Crystal, Symmetry, Theory, Result
Ti2TaMo3, Cmmm, DFT-r2SCAN, unscreened plasma energy of the conduction electrons 7.08 eV; lowest of the three principal unscreened plasma energies 6.63 eV; lowest-energy plasmon 10.90 eV; localized surface plasmon resonance quality factor −ε_1/ε_2 at 633 nm 0.12; α_s (opaque sample) 32 %; daylight transmittance of a 10 nm film 25 %
IrPtGe, F-43m, DFT-r2SCAN, unscreened plasma energy of the conduction electrons 7.28 eV; lowest-energy plasmon 22.15 eV; localized surface plasmon resonance quality factor −ε_1/ε_2 at 633 nm 0.25; α_s (opaque sample) 35 %; daylight transmittance of a 10 nm film 24 %; average imaginary part of the interband relative permittivity (800–2500 nm) 17
GdCu2In, Fm-3m, DFT-r2SCAN, unscreened plasma energy of the conduction electrons 4.18 eV; lowest of the three principal unscreened plasma energies 4.13 eV; lowest-energy plasmon 12.70 eV; localized surface plasmon resonance quality factor −ε_1/ε_2 at 633 nm 0.34; α_s (opaque sample) 44 %; daylight transmittance of a 10 nm film 34 %
ZrRh3Ga2, P-3m1, DFT-r2SCAN, unscreened plasma energy of the conduction electrons 3.29 eV; lowest of the three principal unscreened plasma energies 2.60 eV; lowest-energy plasmon 15.30 eV; α_s (opaque sample) 51 %; daylight transmittance of a 10 nm film 28 %; hyperbolic spectral bandwidth Δ(ħω) 0.00 eV